Relaxed structures from a DFT study of N on O's site near the interface of SiO2 on the polar faces of Al0.25Ga0.75N

They can include metastable forms and reference structures, such as a clean host or a free molecule. Learned potentials proposed many of the starting structures, and made any amorphous part.

A periodic cell (Al40Ga118H12N151O145Si66, charge -1), relaxed in HSE06:
532
Lattice="11.0371 11.4701 0 -11.9201 11.4701 0 0.8757 -0.6175 24.9292" pbc="T T T"
N -2.951 7.159 0.481
N -3.443 18.671 0.47
N 1.869 20.294 0.454
N -6.841 11.043 0.597
N -2.03 4.17 0.716
N -6.041 7.912 0.69
N -2.499 15.616 0.669
N 2.857 17.176 0.746
N -0.277 17.903 0.718
N 3.303 5.647 0.834
N 0.221 6.463 0.762
N 5.441 7.855 0.777
N -3.673 10.293 0.848
N 4.629 11.097 0.752
N 1.49 11.816 0.824
N 0.618 14.831 0.838
N -5.656 16.318 0.766
N 5.825 16.359 0.757
N -1.165 21.037 0.832
N -1.107 1.128 0.93
N 1.054 3.376 0.901
N -0.659 9.557 0.863
N 7.771 10.316 0.881
N -10.024 11.88 0.874
N -1.508 12.579 0.911
N -4.669 13.341 0.869
N 6.809 13.382 0.883
N 2.371 8.781 1.006
N -7.765 14.125 1.002
N 3.709 14.148 1.013
Ga -7.368 9.28 1.217
Ga -3.879 16.869 1.236
Ga -1.63 19.178 1.221
Ga -3.42 5.409 1.264
Ga -1.139 7.711 1.252
Ga -4.229 8.481 1.293
Ga 7.204 8.495 1.349
Ga 4.123 9.286 1.299
Al -10.418 10.06 1.275
Ga -8.158 12.288 1.336
Ga -0.747 16.142 1.333
Ga 1.485 18.494 1.278
Ga -2.446 2.409 1.417
Ga -0.281 4.717 1.363
Al 5.036 6.116 1.442
Ga 1.97 7.023 1.411
Al 1.124 10.007 1.397
Al -1.956 10.829 1.418
Al 9.479 10.851 1.438
Ga -5.104 11.523 1.353
Ga 6.351 11.575 1.405
Ga 3.304 12.299 1.42
Al 0.205 13.068 1.425
Ga -2.872 13.838 1.383
Ga 2.362 15.427 1.449
Al 4.593 17.629 1.383
Al 0.596 1.643 1.467
Ga 2.802 3.921 1.525
Ga -5.986 14.603 1.528
Ga 5.484 14.639 1.51
N -1.187 7.716 3.238
N -7.361 9.213 3.222
N -3.867 16.911 3.238
N -1.635 19.184 3.205
N 0.669 21.444 3.197
N 0.634 1.63 3.333
N -0.292 4.685 3.315
N -3.429 5.446 3.255
N 5.026 6.189 3.339
N -4.305 8.47 3.252
N 7.183 8.474 3.292
N 1.082 10.018 3.319
N -2.027 10.785 3.301
N 9.457 10.788 3.314
N -5.134 11.542 3.304
N -8.182 12.301 3.308
N 0.208 13.106 3.302
N -2.926 13.862 3.334
N -0.736 16.15 3.279
N 4.576 17.68 3.284
N 1.539 18.478 3.262
N 2.826 3.96 3.441
N 1.984 6.951 3.404
N 4.182 9.23 3.357
N 6.361 11.571 3.354
N 3.287 12.326 3.37
N 8.55 13.877 3.362
N -5.99 14.652 3.437
N 5.482 14.676 3.428
N 2.375 15.466 3.38
Ga -2.069 4.209 3.934
Ga 0.176 6.471 3.924
Ga -2.948 7.218 3.899
Al -6.04 7.979 3.861
Al 5.449 7.972 3.918
Al 2.412 8.753 3.857
Ga -0.694 9.501 3.894
Ga -3.802 10.26 3.906
Ga 7.673 10.269 3.934
Ga -6.889 11.001 3.922
Ga -9.963 11.786 3.882
Ga 1.509 11.802 3.937
Ga -1.574 12.581 3.91
Ga 9.89 12.586 3.934
Ga 0.597 14.893 3.94
Ga -2.514 15.667 3.913
Al -5.576 16.426 3.939
Al 5.894 16.443 3.926
Al 2.83 17.217 3.912
Ga -0.269 17.943 3.866
Ga -3.389 18.68 3.9
Al 1.952 20.223 3.88
Ga -1.129 20.963 3.857
Ga 1.033 3.422 3.974
Al 3.283 5.719 3.979
Ga 4.601 11.015 3.966
Ga -4.683 13.322 3.968
Ga 6.788 13.351 3.988
Ga -7.775 14.095 3.978
Ga 3.695 14.129 3.97
N -6.054 8.022 5.776
N 5.444 8.003 5.826
N 2.415 8.735 5.835
N -0.708 9.506 5.84
N -9.974 11.802 5.83
N -5.571 16.424 5.834
N 5.894 16.444 5.823
N 2.8 17.227 5.816
N -0.246 17.916 5.845
N 1.971 20.205 5.81
N -1.134 20.976 5.809
N 1 3.433 5.904
N -2.029 4.211 5.885
N 3.259 5.733 5.873
N 0.183 6.443 5.896
N -2.95 7.242 5.855
N -3.846 10.301 5.87
N 7.638 10.302 5.894
N -6.869 10.997 5.889
N 4.615 11.017 5.932
N 1.502 11.82 5.872
N -1.589 12.577 5.854
N 9.887 12.576 5.872
N -4.711 13.296 5.906
N 6.764 13.314 5.924
N -7.788 14.1 5.915
N 3.685 14.127 5.91
N 0.56 14.909 5.875
N -2.465 15.675 5.865
N -3.379 18.705 5.856
Al 1.941 6.979 6.421
Al -7.326 9.245 6.446
Al 4.155 9.246 6.444
Ga 1.067 10.021 6.448
Ga -2.041 10.779 6.449
Ga -2.923 13.859 6.449
Al -0.728 16.161 6.446
Al 1.493 18.45 6.417
Ga 0.624 1.613 6.48
Ga 2.791 3.941 6.473
Al -0.289 4.689 6.471
Ga -3.39 5.462 6.518
Ga 5.036 6.23 6.525
Ga -1.173 7.739 6.473
Ga -4.295 8.503 6.492
Ga 7.194 8.497 6.509
Ga 9.444 10.775 6.45
Al -5.143 11.546 6.48
Al 6.339 11.558 6.495
Ga -8.212 12.295 6.485
Ga 3.269 12.313 6.492
Ga 0.177 13.094 6.482
Ga 8.554 13.866 6.463
Ga -6.004 14.643 6.495
Ga 5.468 14.661 6.494
Ga 2.343 15.43 6.452
Ga -3.822 16.923 6.519
Ga 4.579 17.716 6.496
Ga -1.603 19.207 6.456
Ga 0.622 21.495 6.452
N 1.936 6.952 8.336
N -0.732 16.135 8.333
N 1.493 18.431 8.324
N 0.656 1.571 8.425
N 2.814 3.907 8.406
N -0.292 4.658 8.353
N -1.202 7.769 8.419
N -7.295 9.226 8.361
N 4.192 9.226 8.366
N -10.405 10.089 8.42
N 1.067 10.091 8.42
N -2.038 10.769 8.387
N 9.453 10.764 8.388
N -5.155 11.573 8.378
N 6.333 11.578 8.391
N -8.243 12.345 8.441
N 3.234 12.356 8.448
N 0.205 13.052 8.423
N -2.936 13.853 8.371
N 8.546 13.853 8.383
N 5.43 14.701 8.447
N 2.367 15.392 8.388
N -1.633 19.238 8.405
N -3.439 5.442 8.473
N 5.076 6.237 8.515
N -4.342 8.479 8.46
N 7.15 8.476 8.473
N -6.046 14.692 8.45
N -3.875 16.908 8.474
N 4.623 17.716 8.492
Ga 0.12 6.459 8.931
Ga 2.389 8.76 8.889
Al -7.797 14.139 8.938
Al 3.677 14.151 8.927
Ga -0.318 17.928 8.933
Ga 1.947 20.229 8.909
Ga 1.036 3.385 9.043
Ga -2.059 4.164 9.021
Ga 3.287 5.676 9.023
Ga -3.815 10.278 8.994
Ga 7.67 10.279 8.995
Ga -6.911 11.034 9.018
Ga 4.569 11.035 9.006
Al -9.96 11.833 9.047
Al 1.51 11.834 9.034
Ga -1.609 12.57 8.971
Ga 9.875 12.569 8.973
Ga -4.704 13.375 9.014
Ga 6.774 13.382 9.016
Ga 0.593 14.861 9.035
Ga -2.497 15.631 9.015
Ga 2.841 17.153 9.022
Ga -2.962 7.238 9.103
Al -6.051 8.005 9.144
Al 5.432 8.003 9.145
Ga -0.695 9.536 9.069
Al -5.591 16.416 9.143
Al 5.882 16.425 9.132
Ga -3.394 18.703 9.102
Ga -1.133 21.003 9.073
N 2.365 8.685 10.819
N -7.832 14.192 10.775
N 3.639 14.201 10.761
N 1.921 20.158 10.847
N -2.046 4.108 10.932
N 0.157 6.487 10.857
N -3.783 10.29 10.912
N 7.701 10.292 10.91
N -1.623 12.586 10.874
N 9.861 12.588 10.877
N -2.484 15.574 10.927
N -0.282 17.954 10.858
N 0.991 3.311 10.99
N 3.209 5.721 11.008
N -2.944 7.243 11.042
N -6.948 11.019 11.008
N 4.529 11.023 11.002
N -9.93 11.855 10.999
N 1.537 11.852 10.985
N -4.663 13.383 10.963
N 6.814 13.389 10.962
N 0.549 14.779 10.982
N 2.764 17.193 11.006
N -3.376 18.706 11.041
Al 1.881 6.954 11.129
N -6.135 8.079 11.138
N 5.349 8.079 11.138
N -0.649 9.579 11.07
N -5.606 16.401 11.108
N 5.867 16.41 11.094
N -1.087 21.047 11.074
Al 1.438 18.423 11.157
Ga 3.342 12.464 11.433
Ga -0.282 4.679 11.522
Ga -2.043 10.828 11.528
Ga 9.438 10.831 11.526
Ga -5.125 11.581 11.501
Ga 6.351 11.585 11.49
Ga -8.12 12.465 11.479
Al 0.103 13.007 11.549
Al -2.899 13.838 11.544
Al 8.579 13.841 11.543
Ga -0.722 16.142 11.522
Al 0.549 1.542 11.555
Ga 2.751 3.895 11.641
Al -7.535 9.333 11.647
Al 3.94 9.33 11.621
Ga -10.299 10.047 11.569
Ga 1.181 10.037 11.558
Ga -6.097 14.548 11.567
Ga 5.377 14.56 11.557
Ga 2.308 15.362 11.639
Ga -3.323 5.41 11.654
Ga -1.142 7.738 11.727
Ga -4.259 8.541 11.673
Ga 7.225 8.539 11.663
Ga -3.758 16.875 11.659
Ga -1.583 19.206 11.733
Ga 4.967 6.222 11.799
Ga 4.525 17.692 11.796
O -6.838 13.464 13.022
O 4.641 13.527 13.014
O -8.814 9.732 13.109
O 2.623 9.709 13.059
O 0.234 0.967 13.175
H 2.808 3.802 13.165
H -0.946 7.861 13.246
O -0.216 12.427 13.168
O -2.614 13.611 13.236
O 8.863 13.612 13.235
H 2.359 15.266 13.164
O -0.126 5.178 13.254
O -4.997 11.403 13.271
O 6.497 11.384 13.256
O -0.558 16.623 13.259
H -1.368 19.317 13.251
O -2.816 5.267 13.376
O -3.961 8.923 13.44
O 7.563 8.912 13.424
O -3.243 16.722 13.38
O 4.932 6.108 13.634
O 4.492 17.564 13.629
O -2.41 11.049 13.714
O 9.088 11.052 13.716
Si -1.633 12.557 13.941
Si 9.851 12.568 13.943
Si -3.992 10.417 14.015
Si 7.513 10.405 13.998
Si -1.427 5.272 14.181
Si -1.856 16.713 14.191
Si 2.944 9.318 14.648
Si -6.728 13.757 14.627
Si 4.757 13.818 14.612
O 3.243 7.744 14.711
Si -8.506 9.296 14.695
O 2.781 19.184 14.68
O 4.319 10.135 14.807
O -5.567 14.907 14.775
O 5.903 14.978 14.768
O -7.12 10.065 14.924
Si 4.104 6.391 14.984
Si 3.653 17.842 14.974
O -8.211 14.191 15.103
O -1.334 4.039 15.215
O -1.44 6.591 15.159
O 3.28 14.202 15.154
O -1.769 15.483 15.228
O 2.519 16.701 15.23
O -1.858 18.026 15.177
O 2.979 5.241 15.253
O -0.866 1.488 15.476
O -4.579 10.483 15.531
O 6.897 10.462 15.501
O -6.322 12.503 15.548
O 5.234 12.552 15.466
O -1.311 12.934 15.477
O 1.138 3.255 15.662
O 1.766 9.62 15.714
Si 5.364 10.974 15.715
O 0.696 14.695 15.694
Si 2.676 3.746 15.799
O -9.623 9.586 15.831
Si -6.116 10.935 15.843
Si 2.224 15.224 15.824
O -3.783 5.64 15.888
O -4.207 17.077 15.89
Si -0.427 2.983 15.991
Si -0.873 14.42 16.01
Si -4.831 15.564 16.069
Si 6.646 15.596 16.071
Si -2.586 6.71 16.272
Si -3.012 18.153 16.282
O -6.491 6.577 16.352
O 5.009 6.583 16.354
O -2.925 8.296 16.515
O 8.609 8.282 16.505
O -0.718 9.781 16.527
O -1.033 21.144 16.637
O -3.808 14.505 16.733
O 7.679 14.538 16.723
Si 0.797 9.422 17.021
O 4.854 10.677 17.195
O -6.024 15.743 17.152
O 5.461 15.755 17.168
Si 0.487 20.89 17.169
Si 9.437 9.416 17.332
Si -2.114 9.463 17.311
O -6.57 10.595 17.346
O 2.983 3.724 17.365
O 2.501 15.283 17.393
O -0.868 3.098 17.556
O 0.769 7.889 17.621
O -3.017 10.773 17.633
O 8.587 10.776 17.584
O -1.328 14.518 17.574
Si 5.527 5.755 17.683
O -2.066 6.211 17.72
Si 5.093 17.241 17.685
O -2.515 17.672 17.745
O 0.58 19.431 17.915
Si -2.423 3.012 18.055
O 1.285 10.503 18.148
Si -2.885 14.45 18.073
O -10.103 10.557 18.255
O -4.614 6.296 18.503
O 6.853 6.273 18.512
Si 3.039 4.59 18.705
O 4.312 5.598 18.725
Si 4.892 11.174 18.717
O 3.893 17.103 18.749
O 1.705 5.519 18.777
O -1.629 9.003 18.79
O 8.439 13.096 18.837
Si 2.618 16.096 18.761
O -2.097 20.416 18.836
Si -3.092 5.812 18.907
Si -6.613 11.051 18.894
Si 7.996 11.556 18.9
O 4.056 12.549 18.913
O -3.098 13.082 18.879
Si -3.547 17.26 18.923
Si 1.237 7.065 18.97
Si -3.54 11.543 18.98
O -7.532 12.383 19.046
O 1.311 17.03 18.963
O -2.915 4.202 19.055
O 6.419 11.489 19.056
O -3.37 15.651 19.06
O -5.11 11.474 19.236
O 2.559 7.891 19.348
Si 0.879 18.557 19.276
O 4.333 9.907 19.532
Si 1.176 11.062 19.688
O 3.257 3.437 19.813
O -7.111 9.761 19.761
Si -10.29 11.092 19.791
O 2.825 14.917 19.832
O 1.732 12.556 19.945
O 2.066 1.156 20.036
Si 3.161 13.347 20.02
O 2.13 19.274 19.994
O 0.082 6.966 20.136
Si -1.565 9.905 20.145
O -0.366 10.979 20.132
Si -8.382 13.334 20.073
O -2.594 6.552 20.244
Si 9.879 9.876 20.171
O 8.585 10.822 20.22
O 11.127 10.889 20.193
Si 3.189 9.049 20.267
O -2.89 10.8 20.263
O -3.069 17.981 20.28
O -0.404 18.411 20.283
Si -8.254 9.098 20.708
O 1.996 10.07 20.651
O -9.414 10.217 20.823
Si -1.292 7.177 20.984
Si -1.808 18.635 21.056
O -1.433 8.767 21.262
O -1.981 20.226 21.312
O -7.514 13.356 21.432
O 4.027 13.362 21.376
O 3.732 8.301 21.544
O -6.236 11.137 22.114
O -7.851 8.617 22.209
O 5.301 11.209 22.17
O -1.363 6.509 22.483
Si -6.661 12.611 22.574
Si 4.879 12.693 22.569
O -1.919 18.013 22.576
Si 3.443 8.346 23.138
O -5.345 8.618 23.173
O -5.333 13.251 23.267
O 6.132 13.476 23.256
O 4.918 15.646 23.283
O -0.485 15.829 23.254
O 1.115 18.794 23.271
O -1.172 2.046 23.361
O 0.047 4.491 23.376
O -4.089 6.227 23.381
O 7.313 6.302 23.4
O 2.204 7.301 23.373
O 1.188 12.026 23.404
O -1.558 13.379 23.369
O -3.154 15.484 23.376
O 2.317 16.167 23.372
O 1.529 0.831 23.51
O -2.613 4.253 23.451
O 2.734 4.457 23.5
O 4.755 6.227 23.473
O 2.811 9.841 23.484
Ga -5.445 10.362 23.525
O -6.667 15.238 23.503
Si -2.501 6.666 23.644
O -2.754 8.268 23.58
O 8.489 8.378 23.563
N 5.154 8.564 23.627
O -1.126 10.286 23.643
Ga 5.795 10.294 23.65
O 10.184 10.414 23.607
O -3.694 10.849 23.561
O 7.549 10.821 23.642
O 4.238 18.069 23.562
Si 2.284 19.839 23.554
O -9.401 9.87 23.683
O -7.809 12.212 23.73
O 3.72 12.378 23.74
Ga 6.629 15.234 23.721
Ga 0.76 17.049 23.694
Si -3.066 18.279 23.686
Si -1.171 3.578 23.831
Ga 1.406 5.677 23.755
Si -5.319 7.218 23.845
Si -1.687 14.919 23.779
Ga -4.885 15.027 23.757
Ga -0.224 0.621 23.883
Ga -0.551 11.986 23.86
Si 3.769 16.536 23.877
Si 4.189 4.823 23.989
Si 5.989 7.155 23.953
Si -2.599 9.794 24.004
Si 8.746 9.883 24.044
Si 2.495 11.33 23.982
Si -9.181 11.43 24.044
H 1.556 14.226 24.745
H -0.337 20.508 24.742
H 1.999 2.8 24.808
H 0.212 9.022 24.771
H -3.851 12.681 24.775
H 7.608 12.725 24.791
H 4.597 13.511 24.926
H -6.875 13.598 24.919
